{"compound": "Al2NP", "space_group": "P-4m2", "system": "Pm order with 67% unlike pairs", "method": "PBE0", "computed VBM–CBM gap [eV]": 0.68}
{"compound": "Fe3Co2Ni7", "space_group": "P-4m2", "system": "-1.2% biaxial strain in the (001) plane", "method": "MEAM (force field)", "cell volume per atom [Å³/atom]": 11.1}
{"compound": "ZrWC", "space_group": "Pm", "method": "r2SCAN+rVV10", "mean density of states in a window of roughly ±0.4 eV centred on E_F [states/eV per atom]": 0.429}
{"compound": "PtSe2 (platinum(IV) selenide)", "system": "ultrathin sheet, +2.4% biaxial strain in its plane", "method": "revPBE", "computed minimum direct band gap [eV]": 1.317}
{"compound": "Bi2O2Te (bismuth oxytelluride)", "space_group": "I4/mmm", "system": "on the lattice of Bi2O2Se", "method": "PBE", "remark": "doubtful: so small a gap may close between the k-points", "computed VBM–CBM gap [eV]": 0.05}
{"compound": "Ca6GaN5", "space_group": "P63/mcm", "method": "PBE", "remark": "doubtful", "orientationally averaged effective hole mass (harmonic average) [m_0]": 2.344}
{"compound": "Cs2LiFeF6", "space_group": "P-3m1", "method": "r2SCAN", "remark": "doubtful: it includes the strain energy of another functional's geometry", "ΔE_f [eV per atom]": -2.95}
{"compound": "AlBN2", "space_group": "Pmm2", "method": "HSE06@PBE", "computed VBM–CBM gap [eV]": 3.85}
{"compound": "TiV2NbO8", "space_group": "C2/m", "system": "+0.8% biaxial strain in the (010) plane", "method": "PBE", "net magnetization [μ_B/atom]": 0.25}
{"compound": "Li2FeCoO4", "space_group": "C2/m", "method": "PBEsol", "remark": "without LO-TO splitting", "highest phonon wavenumber at q = 0 (without LO–TO splitting) [cm⁻¹]": 556}
{"compound": "YSc2GaN4", "space_group": "I4/mmm", "method": "GW (G0W0@PBE)", "computed minimum direct band gap [eV]": 1.348}
{"compound": "FeSbO4", "space_group": "Cmmm", "system": "+2.4% uniaxial strain along [010], other dimensions held", "method": "MACE-MPA-0 (machine-learned potential)", "maximum zone-centre vibrational frequency of the computational cell [cm⁻¹]": 636.8, "strain energy [meV/atom]": 4.734, "uniaxial stress (tension positive) [GPa]": 5.249}
{"compound": "TaNb2P3", "space_group": "P3m1", "method": "PBEsol", "cell volume per atom [Å³/atom]": 18.8}
{"compound": "skutterudite cobalt triantimonide", "method": "SevenNet-0 (machine-learned potential)", "ΔE_f [eV per atom]": -0.18, "measured": "formation enthalpy -15 kcal/mol, or -0.163 eV/atom (298 K)"}
{"compound": "MoSiC2", "space_group": "P3m1", "method": "PBE", "ΔE_f [eV per atom]": 0.15}
{"compound": "Mo2Pt4NiSi5", "space_group": "Pm", "system": "+1% uniaxial strain along [001]", "method": "r2SCAN", "longest Mo–X distance (X = first-shell neighbor) [Å]": 3.061, "average lateral strain [%]": -0.343}